Computed values

Calculations on monoclinic FePTe (P2₁/c) with r2SCAN meta-GGA yield a low-frequency dielectric constant of 29.3. With r2SCAN meta-GGA, we obtain for monoclinic Ga₃Si₆Tc₅Zn (Cm) a low-frequency dielectric constant of 45.5. With r2SCAN+D4, we obtain for tetragonal HgLi₂O₂ (I4/mmm) a low-frequency dielectric constant of 15.8. With r2SCAN meta-GGA, we obtain for monoclinic AuI₄KO₁₂ (C2) a low-frequency dielectric constant of 8.9. Calculations on TiNF (Pmmn) with r2SCAN+rVV10 yield a low-frequency dielectric constant of 118.5. Calculations on Cs2ZnF4 (I4/mmm) with r2SCAN+rVV10 yield a low-frequency dielectric constant of 7.3. Calculations on tetragonal AlCu₂GaS₄ (I4̄) with r2SCAN meta-GGA yield a low-frequency dielectric constant of 8.8. Calculations on demicheleite-(I) (bismuth sulfoiodide) (Pnma) with r2SCAN+rVV10 yield a low-frequency dielectric constant of 33.3. Calculations on KBiS2 (R-3m) with r2SCAN meta-GGA yield a low-frequency dielectric constant of 47.3. Calculations on monoclinic AlGaO₃ with r2SCAN meta-GGA yield a low-frequency dielectric constant of 9.6. Calculations on monoclinic B₆Ba₃F₂O₁₁ (P2₁) with r2SCAN meta-GGA yield a low-frequency dielectric constant of 8.6. With r2SCAN+rVV10, we obtain for orthorhombic carnegieite AlNaO₄Si a low-frequency dielectric constant of 5.3. When AlNaO4Si (nepheline, P63) is measured, the static permittivity is 6.82 (natural mineral). With r2SCAN+D4, we obtain for monoclinic AuBrH₃N (P2₁/m) a low-frequency dielectric constant of 4.8. Calculations on trigonal AgCdLaP₂ (P3m1) with r2SCAN meta-GGA yield a low-frequency dielectric constant of 24.6. Calculations on orthorhombic Ac₂Ge₂O₉Ti (I222) with r2SCAN meta-GGA yield a low-frequency dielectric constant of 21.6. Calculations on orthorhombic B₂BiO₆Rb (Ama2) with r2SCAN meta-GGA yield a low-frequency dielectric constant of 9.6. Calculations on zircon-type scandium phosphate with r2SCAN+rVV10 yield a low-frequency dielectric constant of 10.8. With r2SCAN meta-GGA, we obtain for tetragonal Ba₃O₆Sc₂ (I4/mmm) a low-frequency dielectric constant of 18.5. Calculations on tetragonal BKO₆Si₂ (I4₁/a) with r2SCAN+rVV10 yield a low-frequency dielectric constant of 6.2. With r2SCAN+rVV10, we obtain for K2PdBr4 (P4/mmm) a low-frequency dielectric constant of 5.0. With r2SCAN+rVV10, we obtain for HgGaAlSe4 (I-4) a low-frequency dielectric constant of 11.5. With DFT (PBEsol), we obtain for tetragonal indium vanadate (I4₁/amd) a low-frequency dielectric constant of 21.3. With HSE06 hybrid DFT, we obtain for hexagonal potassium octafluorotantalate (P6₃mc) a low-frequency dielectric constant of 6.9. With HSE06 hybrid DFT, we obtain for orthorhombic ClO₂PbSb (Cmcm) a low-frequency dielectric constant of 30.9.